Simulation summary

[DFT-PBEsol] CdMoN2 in P63mc, -1% uniaxial strain along [0001]: electronic density of states near the Fermi level (within about 0.2 eV) = 0.141 states/eV per atom, energy relative to the unstrained structure = 1.856 meV atom⁻¹, uniaxial stress (tension positive) = -4.128 GPa
[DFT-PBEsol] rhombohedral AgCu3S2 in No. 166: electronic density of states near the Fermi level (within about 0.2 eV) = 0.101 states/eV per atom